Computed values

crystal, space group, functional, N(E_F) [per eV per atom]
NbFeSi, Cmcm, DFT (r2SCAN), 0.47